Relaxed structures from a DFT study of the aqueous cleavage of the Sn-O bond of Sn(OH)3-OZn(OH)(H2O)2 (a cluster model of an oxide of In, Ga, Zn or Sn, such as IGZO or ITO) by OH⁻; 3 further explicit waters, hydrolysis

They can include metastable forms and fragments. Learned potentials proposed many of the starting structures.

The reactants' complex (15 H, 11 O, 1 Sn and 1 Zn atoms, charge -1, singlet), relaxed in B3LYP-D4 in a continuum of water:
28
pbc="F F F"
O -1.141 -3.719 0.151
Zn -0.854 -1.819 0.003
O -2.265 -0.489 -0.762
O -1.544 -1.277 2.011
O 0.773 -0.689 0.362
Sn 0.832 1.413 0.772
O -0.406 1.031 2.417
O 2.565 1.112 1.866
O -0.909 1.635 -0.371
O 0.928 3.442 1.15
O -0.188 -2.075 -2.111
O 0.98 0.173 -3.008
O 1.876 1.668 -1.013
H -1.378 -3.94 1.062
H -1.788 0.413 -0.639
H -2.381 -0.601 -1.718
H -1.149 -0.369 2.226
H -2.506 -1.167 2.055
H 0.127 0.996 3.226
H 2.746 0.162 1.924
H -1.431 2.38 -0.038
H 0.492 3.637 1.993
H 0.257 -1.249 -2.449
H 0.468 -2.782 -2.205
H 0.321 0.72 -3.462
H 1.432 -0.879 -0.322
H 1.321 0.745 -2.255
H 2.823 1.529 -0.866
